Calculated properties

* V3WB8 (P6/mmm): hybrid DFT (HSE06) D(E) averaged from about 0.4 eV below to about 0.4 eV above E_F 0.298 states/eV per atom
* ordered Hf0.5Zr1.5C (P-3m1), Ta substituting for Hf (Ta_Hf), 25% Ta: MS-B86bl D(E) averaged from about 0.4 eV below to about 0.4 eV above E_F 0.764 states/eV per atom
* Sc2CuSe (P21/m): DFT (r2SCAN) D(E) averaged from about 0.4 eV below to about 0.4 eV above E_F 0.647 states/eV per atom
* CaLaPt4In2 (P-6m2), Ag substituting for Pt (Ag_Pt) (next to 3 Ca, 3 In, 1 La and 4 Pt), 1 in 16: r2SCAN+rVV10 D(E) averaged from about 0.4 eV below to about 0.4 eV above E_F 0.426 states/eV per atom
* Y5Pt2Ag (Fmmm), Co substituting for Pt (Co_Pt), 1 in 8: hybrid DFT (HSE06) D(E) averaged from about 0.4 eV below to about 0.4 eV above E_F 0.809 states/eV per atom
* La2Pd4Ga3Si (C222): r2SCAN+D3(BJ) D(E) averaged from about 0.4 eV below to about 0.4 eV above E_F 0.551 states/eV per atom
* W3Mo (Fm-3m), Ta substituting for W (next to 8 W), 1 in 24: hybrid DFT (HSE06) (remark: doubtful) D(E) averaged from about 0.4 eV below to about 0.4 eV above E_F 0.354 states/eV per atom
* Pt2B (P63/mmc), Pb substituting for Pt (Pb_Pt), 1 in 16: LAK D(E) averaged from about 0.4 eV below to about 0.4 eV above E_F 0.364 states/eV per atom
* Ta3Sn (Pm-3n), Co substituting for Sn, 25% Co: mBEEF D(E) averaged from about 0.4 eV below to about 0.4 eV above E_F 1.139 states/eV per atom
* Ta3Al (Pm-3n), Nb substituting for Ta (Nb_Ta), 1 in 24: hybrid DFT (HSE06) D(E) averaged from about 0.4 eV below to about 0.4 eV above E_F 0.944 states/eV per atom
* TiTe2 (titanium ditelluride) (R-3m), neutral Te-on-Ti antisite (Te_Ti), 36-atom cell: rVV10 (remark: doubtful: it relaxed to a cell whose proportions differ from the given one's by over 8%) D(E) averaged from about 0.4 eV below to about 0.4 eV above E_F 0.563 states/eV per atom
* Sr5Ag3 (Fmmm), neutral Ag self-interstitial (Ag_i), 32-atom cell: HSEsol D(E) averaged from about 0.4 eV below to about 0.4 eV above E_F 0.577 states/eV per atom